Q: What does r2SCAN+rVV10 give for monoclinic Br1 Cl6 Ru1 (#15)?
A: The b-axis electron effective mass is 49 mₑ.

Task: estimate the r2SCAN+rVV10 result for tetragonal Ge1 Te3 Y4 (#139).
Answer: real part of the dielectric function at 633 nm 5.4 and absorptive part ε2 of the complex permittivity for 633 nm light 7.0

Q: What does DFT (r2SCAN) give for tetragonal Nb1 Ni1 Zn2 (#123)?
A: The electric field gradient Vzz at Nb is 6.26 ×10²¹ V/m², the (Vxx − Vyy)/Vzz at the Nb site is 0.00, the magnitude of the Nb quadrupole coupling constant is 48.5 MHz, the position of the highest-frequency peak in the niobium NQR spectrum is 8.08 MHz, the electric field gradient Vzz at Ni is 0.77 ×10²¹ V/m² and the (Vxx − Vyy)/Vzz at the Ni site is 0.00.

Task: estimate the DFT (r2SCAN) result for orthorhombic Li1 O5 S2 Ti2 Y2 (#71).
Answer: real part of the dielectric function at 633 nm 4.6 and absorptive part ε2 of the complex permittivity for 633 nm light 0.13

Q: What does DFT (r2SCAN) give for tetragonal As4 Au1 Sn5 (#139)?
A: The bulk elastic modulus is 71 GPa.

Task: estimate the DFT (r2SCAN) result for CaPaWO6 (P-31c).
Answer: ΔHf -3.07 eV atom⁻¹

Q: What does DFT (r2SCAN) give for orthorhombic Li1 O5 P1 Ti1 (#62)?
A: The modulus of elasticity in shear is 66.0 GPa, the modulus of elasticity in tension is 165 GPa, the Poisson's ratio is 0.25, the calculated density is 3.23 g/cm3, the modulus of hydrostatic compression is 107 GPa and the universal anisotropy index A^U is 0.50.

Task: estimate the r2SCAN+U result for triclinic Fe2 Mg1 Nb1 O6 (#1).
Answer: magnitude of the Nb quadrupole coupling constant 44.0 MHz and position of the highest-frequency peak in the niobium NQR spectrum 7.32 MHz

Q: What does r2SCAN+rVV10 shifted to the HSE06 gap give for orthorhombic Cl2 O4 Sr1 (#68)?
A: The real part of the refractive index for E ∥ a at 589 nm is 1.81, the refractive index along the b axis at 589 nm is 1.70 and the refractive index n in the crystallographic c direction at λ = 589 nm is 1.80.

Task: estimate the DFT (r2SCAN) result for rhombohedral As1 F6 Rb1 (#166).
Answer: electron density-of-states effective mass 0.88 mₑ, effective density of states at the conduction band edge at room temperature 2.1e+19 cm⁻³, splitting between the lowest and second-lowest conduction bands 3.68 eV, effective mass of holes 7.8 mₑ, m*_DOS,h 15 mₑ and VB effective density of states at room temperature 1.5e+21 cm⁻³

Task: estimate the DFT (r2SCAN) result for monoclinic Au3 Ru1 Zn6 (#11).
Answer: free-carrier plasma frequency 4.35 eV, Fermi velocity vF (rms) 5.96 ×10⁵ m/s, product of resistivity and mean free path 16.8 ×10⁻¹⁶ Ω m², ħω_p,min 3.11 eV, highest plasma frequency ωp in any direction 5.97 eV and product of bulk resistivity and mean free path (ρ0λ) along the optimal axis 9.61 ×10⁻¹⁶ Ω m²

Task: estimate the r2SCAN+rVV10 result for Zr2Te3 (R-3).
Answer: modulus of elasticity in shear 38.0 GPa, modulus of elasticity in tension 93.4 GPa, Poisson's ratio 0.23, calculated density 6.62 g/cm3, modulus of hydrostatic compression 57.6 GPa and universal anisotropy index A^U 0.43

Q: What does DFT (r2SCAN) give for tetragonal Ag2 In1 Sn1 (#123)?
A: The atomic volume is 21.1 A^3/atom.

Q: What does DFT (r2SCAN) give for orthorhombic Au3 In8 Sr3 (#71)?
A: The ΔHf is -0.53 eV atom⁻¹.

Task: estimate the DFT (r2SCAN) result for monoclinic N2 Sr1 Zn2 (#12).
Answer: energy above the ground-state hull 32 meV atom⁻¹, cohesive energy 3.26 eV atom⁻¹ and calculated density 6.05 g/cm3

Task: estimate the DFT (r2SCAN) result for orthorhombic Si3 Ti2 (#69).
Answer: C44 134 GPa, C55 92.8 GPa and C66 120 GPa